{"compound": "SiO2(101) (α-cristobalite, 4.9 single silanols/nm²)", "system": "reaction Ge-O-H* + LaCp3 → Ge-O-La(C5H5)2* + CpH (next cycle's ligand exchange; following O-H* + GeCl4 → O-GeCl3* + HCl and then O-GeCl3* + H2O → O-GeCl2(OH)* + HCl and then O-GeCl2(OH)* + H2O → O-GeCl(OH)2* + HCl and then O-GeCl(OH)2* + H2O → O-Ge(OH)3* + HCl; the grafted Ge is bonded to one O of the surface), 1.63 nm² cell", "method": "r2SCAN+rVV10", "remark": "not checked against measurements", "adsorption energy before reaction (negative if bound) [eV]": -1.47, "reaction energy (from the separated reactants to the separated products) [eV]": -0.46, "reaction energy (from the separated reactants to the separated products, at the best site found) [eV]": -0.91, "reaction energy (from the separated reactants to the adsorbed products, before desorption) [eV]": -1.22, "desorption energy of the gaseous product [eV]": 0.76}